## Cs$_2$AgSbCl$_6$ double perovskite (space group Fm$\bar{3}$m, #225), at 2 GPa
r²SCAN results
directionally averaged hole effective mass (harmonic mean): 0.367 m_0

## ordered CdS$_{0.5}$Se$_{0.5}$ (space group P$\bar{4}$m2, #115), -2.4% biaxial strain parallel to (001)
PBE results
directionally averaged hole effective mass (harmonic mean): 0.202 m_0
energy relative to the unstrained structure: 4.938 meV per atom
mean in-plane stress σ$_∥$ (positive = tensile): -1.155 GPa

## cubic PbF$_2$
GLLB-SC results
remark: doubtful
directionally averaged hole effective mass (harmonic mean): 6.147 m_0

## InGa2AlAs4 (space group P-4m2), on the lattice of InGa2AlP4
SCAN results
directionally averaged hole effective mass (harmonic mean): 0.176 m_0

## K$_4$ClF$_3$ (space group Pm$\bar{3}$m, #221)
LAK results
remark: doubtful
directionally averaged hole effective mass (harmonic mean): 2.353 m_0

## CuBr (space group P63mc), on the lattice of CuCl
GFN1-xTB (tight binding) results
directionally averaged hole effective mass (harmonic mean): 1.387 m_0
expt.: unstrained CuBr (F-43m): hole mass 1.4 m_e

## ordered CuIn$_{0.5}$Al$_{0.5}$O$_2$ (space group R$\bar{3}$m, #166)
LDA results
remark: doubtful
directionally averaged hole effective mass (harmonic mean): 1.285 m_0

## vacancy-ordered double perovskite Rb2TiCl6 (space group Fm-3m)
WC results
remark: doubtful
directionally averaged hole effective mass (harmonic mean): 1.779 m_0

## NaNbN2 (space group R-3m)
PBEsol results
remark: doubtful
directionally averaged hole effective mass (harmonic mean): 0.312 m_0

## zincblende ZnS (space group F$\bar{4}$3m, #216), at 10 GPa
PBE results
directionally averaged hole effective mass (harmonic mean): 0.376 m_0
expt.: ZnS (zincblende, F-43m) at ambient pressure: hole mass 0.59 m_e (300 K)

## zinc-blende CdTe (space group F-43m), +1.2% biaxial strain in the (001) plane
r²SCAN results
directionally averaged hole effective mass (harmonic mean): 0.201 m_0
energy relative to the unstrained structure: 1.062 meV per atom
mean in-plane stress σ$_∥$ (positive = tensile): 0.456 GPa
expt.: unstrained CdTe (zincblende, F-43m): hole mass 0.66 m_e

## zincblende GaP (space group F$\bar{4}$3m, #216)
r²SCAN results
directionally averaged hole effective mass (harmonic mean): 0.224 m_0
expt.: hole mass 0.5 m_e (mean value)

## rocksalt CaSe (space group Fm$\bar{3}$m, #225), -3% equibiaxial strain in (001), other strain components zero
TASK results
directionally averaged hole effective mass (harmonic mean): 0.446 m_0

## zincblende ZnTe
LAK results
directionally averaged hole effective mass (harmonic mean): 0.235 m_0
expt.: hole mass 0.68 m_e

## KInTe$_2$ (space group I4/mcm, #140), at the lattice parameters of TlInTe$_2$
PBEsol results
directionally averaged hole effective mass (harmonic mean): 0.537 m_0

## CaHgZnTe$_3$ (space group P3m1, #156)
LDA results
directionally averaged hole effective mass (harmonic mean): 0.267 m_0

## zincblende GaAs (space group F$\bar{4}$3m, #216)
PBE results
directionally averaged hole effective mass (harmonic mean): 0.074 m_0
expt.: hole mass 0.5 m_e (averaged)

## ZrGeO4 (space group I41/a)
SCAN results
remark: doubtful
directionally averaged hole effective mass (harmonic mean): 1.472 m_0

## BN (space group Fmm2), at 1 GPa
rev-vdW-DF2 results
directionally averaged hole effective mass (harmonic mean): 0.918 m_0

## zincblende SiC, +1% biaxial strain parallel to (110)
GFN1-xTB (tight binding) results
directionally averaged hole effective mass (harmonic mean): 0.722 m_0
energy relative to the unstrained structure: 3.216 meV per atom
mean in-plane stress σ$_∥$ (positive = tensile): 4.510 GPa
expt.: unstrained SiC (3C, F-43m): hole mass 0.45 m_e

## BeCl$_2$ (space group P3$_1$21, #152)
LDA results
remark: doubtful
directionally averaged hole effective mass (harmonic mean): 4.283 m_0

## BaSb$_2$O$_6$ (space group P$\bar{3}$1m, #162)
PBEsol results
remark: doubtful
directionally averaged hole effective mass (harmonic mean): 2.441 m_0

## 2H-CuGaO2 (space group P63/mmc)
PBEsol results
remark: doubtful
directionally averaged hole effective mass (harmonic mean): 3.374 m_0

## YGaN2 (space group P-4m2), -2% biaxial strain in the (001) plane
r²SCAN results
directionally averaged hole effective mass (harmonic mean): 1.350 m_0
energy relative to the unstrained structure: 5.656 meV per atom
mean in-plane stress σ$_∥$ (positive = tensile): -3.048 GPa

## B$_2$PN (space group Cm, #8)
AM05 results
directionally averaged hole effective mass (harmonic mean): 0.467 m_0

## rutile SnO2 (space group P42/mnm)
PBEsol results
directionally averaged hole effective mass (harmonic mean): 1.384 m_0

## löllingite (FeAs$_2$)
rSCAN results
remark: doubtful
directionally averaged hole effective mass (harmonic mean): 0.678 m_0

## CsCl-type RbI
PBEsol results
directionally averaged hole effective mass (harmonic mean): 0.820 m_0
VRH shear modulus G: 7.80 GPa
VRH Young's modulus: 19.68 GPa
elastic stiffness coefficient c$_{11}$: 29.99 GPa
elastic stiffness coefficient c$_{12}$: 5.60 GPa
expt.: RbI (NaCl structure, Fm-3m): Young's modulus 13.04 GPa (polycrystal, 298 K, Voigt-Reuss-Hill average of single-crystal constants, from single-crystal elastic constants); RbI (rock salt, Fm-3m): shear modulus 5.02 GPa (300 K, Hill average of measured single-crystal constants, ultrasonic pulse)

## rhombohedral GeTe, at 1 GPa
PBEsol results
remark: doubtful: the gap is so narrow that the bands may be inverted
directionally averaged hole effective mass (harmonic mean): 0.101 m_0
expt.: GeTe (R3m): hole mass 0.3 m_e (2e+20 carriers per cm³, density-of-states)

## Al4As3Sb (space group I-42m)
MS2 results
directionally averaged hole effective mass (harmonic mean): 0.268 m_0

## BeCdSSe (space group P3m1, #156)
GLLB-SC results
directionally averaged hole effective mass (harmonic mean): 0.467 m_0

## rhombohedral ScCuO$_2$, +3% equibiaxial strain in (10$\bar{1}$0), other strain components zero
PBEsol results
remark: doubtful
directionally averaged hole effective mass (harmonic mean): 0.986 m_0